Calculated properties

VSe₂ (space group P3̄m1, trigonal) / SevenNet-l3i5 (machine-learned potential) (remark: doubtful: it includes the strain energy of another functional's geometry) / formation energy from the elements -0.6 eV/atom
GaKO₂ (space group P6₃/mmc, hexagonal) / SevenNet-0 (machine-learned potential) / formation energy from the elements -1.4 eV/atom
Fe3CoPt3 (space group Cm) / r2SCAN (remark: doubtful: it includes the strain energy of another functional's geometry) / formation energy from the elements -0.2 eV/atom
rhombohedral BiAlO3 (space group R3c) / PBE / formation energy from the elements -2.0 eV/atom
Y₃AlO₆ (space group Cm, monoclinic) / PBE / formation energy from the elements -3.3 eV/atom
Au₃Ag₃Sn₂ (space group Pmm2, orthorhombic) / r2SCAN (remark: doubtful: it includes the strain energy of another functional's geometry) / formation energy from the elements 0.1 eV/atom
calcite-type ScBO₃ (space group R3̄c, rhombohedral) / PBEsol / formation energy from the elements -3.1 eV/atom
ordered Mg₀.₂₅Cd₀.₁₂₅Zn₀.₆₂₅O (space group Cm, monoclinic) / r2SCAN / formation energy from the elements -1.9 eV/atom
CuScNF (space group P3m1) / WC / formation energy from the elements -1.6 eV/atom
orthorhombic Fe₃B (space group Pnma, orthorhombic) / SCAN (remark: doubtful: it includes the strain energy of another functional's geometry) / formation energy from the elements -0.2 eV/atom
Hf₂NbTiO₈ (space group P4̄2m, tetragonal) / PBE (remark: doubtful: it includes the strain energy of another functional's geometry) / formation energy from the elements -3.2 eV/atom
HgPI (space group R3m, rhombohedral) / PBE+D4 (remark: doubtful: it includes the strain energy of another functional's geometry) / formation energy from the elements 0.0 eV/atom
TiAs (space group P63/mmc), started as P63/mmc / LDA (remark: doubtful: it includes the strain energy of another functional's geometry) / formation energy from the elements -1.0 eV/atom
LaB6 (space group Pm-3m) / PBEsol / formation energy from the elements -0.6 eV/atom [observed: formation enthalpy -400 kJ/mol (cubic hexaboride)]
Cd₂InAlO₅ (space group P6₃/mmc, hexagonal) / LDA (remark: doubtful: it includes the strain energy of another functional's geometry) / formation energy from the elements -1.9 eV/atom
Ca2Hf2SiCl5 (space group Immm) / PBE (remark: doubtful: it includes the strain energy of another functional's geometry) / formation energy from the elements -1.5 eV/atom